Calculated properties

Crystal  Space group  Case  Method  Remark  Result  experimental value
AlW$_5$  #12  -  SevenNet-0 (machine-learned potential)  -  Hill shear modulus 38.55 GPa; Hill-averaged Young's modulus 110.7 GPa; maximum phonon frequency at Γ (simulation cell) 304.1 cm-1; Poisson's ratio (Voigt–Reuss–Hill average) 0.436; longitudinal wave speed c$_L$ in a polycrystal 4.554 km/s; polycrystalline transverse sound velocity 1.534 km/s  -
MoTaSi  #189  -  PET-OMat-S (machine-learned potential)  -  E$_{form}$ -0.52 eV per atom  -
CaAgGa4  C2/m  (110) surface, 10.2 Å film  v2-sregTM  doubtful: the cells may differ in a second way, such as a distortion that only some of them made, so their differences needn't come from the stated change  work function φ 4.09 eV  -
Mg2Zn3S4Se  I-4m2  (100) surface, 3.9 Å film  DFT (PBEsol)  -  CBM depth below vacuum 3.41 eV  -
InCd$_2$NaS$_4$(100)  #121  12.1 Å thick  HSE06 hybrid DFT  -  ionization potential (IP) 6.51 eV  -
ScPd7As2  I4/mmm  -  HSE06 hybrid DFT  -  calculated E$_{gap}$ 0.00 eV  -
In8Ga  I4/mmm  -  MACE-MPA-0 (machine-learned potential)  doubtful: it relaxed to a cell whose proportions differ from the given one's by over 8%  volume per atom 26.2 Å^3/atom  -
2H-barium nickelate  -  -  r2SCAN meta-GGA  -  unit-cell parameter a 5.649 Å; lattice parameter c 4.779 Å  a = 5.631, c = 4.808 Å (hexagonal)
NiY$_2$Mg  #123  neutral magnesium-on-nickel antisite, supercell of 32 atoms  r2SCAN meta-GGA  -  density of states within about 0.4 eV of the Fermi energy 0.702 states/eV per atom  -
Sn$_2$Si$_6$C$_5$Ge$_3$  #6  neutral germanium-on-tin antisite (next to 2 C), vs. pure elements, 32 atoms/cell  DFT-LDA  doubtful: it includes the strain energy of another functional's geometry  formation enthalpy -1.00 eV  -
NiIr$_3$(11-20)  #187  5.4 Å thick  BLYP  doubtful  net magnetization 0.12 μ_B/atom  -
Al$_2$RhTa(110)  #123  16.5 Å thick  HSE06 hybrid DFT  -  calculated E$_{gap}$ 0.00 eV  -
Ti3RhCo5Ir3  P2/m  -  PET-OMat-S (machine-learned potential)  -  polycrystalline transverse sound velocity 3.176 km/s; Debye temperature Θ$_D$ from the average sound velocity 448.9 K  -
W2S3Se  P3m1  Cl substituting for Se, 1 in 4  r²SCAN+D3(BJ)  -  energy of substitution 0.96 eV  -
PtHf$_6$Te$_2$  #189  -  OFR2  doubtful: it includes the strain energy of another functional's geometry  E$_{form}$ -0.61 eV per atom  -
RaSb$_2$O$_6$(11-20)  #162  8.0 Å thick  HSEsol  -  calculated E$_{gap}$ 3.90 eV  -